Q: What does DFT (r2SCAN) give for CoGeSr(101) (space group No. 109)?
A: The surface energy σ is 0.91 J m-2.

Q: What does r2SCAN+rVV10 give for the (10-10) surface of NiAs-type VTe (space group P63/mmc)?
A: The surface energy σ is 1.04 J m-2.